When the neutral Si self-interstitial in orthorhombic platinum monosilicide [#62] (supercell of 32 atoms, under platinum-rich conditions) is calculated with LDA (remark: doubtful: it includes the strain energy of another functional's geometry), the defect formation enthalpy ΔH_f is 5.3 eV.